Simulation summary

According to r2SCAN meta-GGA, MgZr2H6 (P-3m1) has a cell volume per atom of 9 Å³ per atom.

At the r²SCAN+rVV10 level, AlH₅Sr (P2₁2₁2₁, no. 19) shows a pressure dependence of the mean index of refraction d⟨n⟩/dP of 12.39 10⁻³ per GPa, a maximum stress-optic constant C of 6.14 per TPa, a maximum acousto-optic figure of merit M2 for longitudinal waves of 7.20 10⁻¹⁵ s³/kg and a largest Brillouin scattering figure of merit n⁷p²/ρv of 352.1 10⁻⁹ m² s/kg.

At the Eliashberg theory (on r²SCAN's linear response, with PBEsol's spin-orbit correction) level, Ir2B (P63/mmc) shows a ξ0 (clean limit, r2SCAN + any SOC correction) of 120 nm, a r2SCAN λ⟨ω²⟩ with spin-orbit correction where applied of 331 meV² and an Allen-Dynes logarithmic average frequency ωln (r2SCAN, any SOC correction included) of 13.0 meV.

At the HSE06 hybrid DFT level, CsDySb₂Te₅ (Pnma, no. 62) (remark: 4f levels left out) shows a calculated energy gap of 1.1 eV.